- MgSbSn (#8): r2SCAN+rVV10 G 16.6 GPa, Young's modulus E 43.3 GPa, Poisson coefficient 0.30, density 4.59 g/cm3, bulk modulus 36.1 GPa, universal anisotropy index A^U 1.4
- CaO6TeZr (#163): r2SCAN G 51.3 GPa, Young's modulus E 132 GPa, Poisson coefficient 0.29, density 4.79 g/cm3, bulk modulus 90.3 GPa, universal anisotropy index A^U 0.80
- Au3La2Sb (#69): r2SCAN G 31.1 GPa, Young's modulus E 82.7 GPa, Poisson coefficient 0.33, density 10.8 g/cm3, bulk modulus 75.4 GPa, universal anisotropy index A^U 0.39
- Ta4V2C3As3 (C2/c): r2SCAN G 127 GPa, Young's modulus E 318 GPa, Poisson coefficient 0.25, density 11.2 g/cm3, bulk modulus 211 GPa, universal anisotropy index A^U 0.37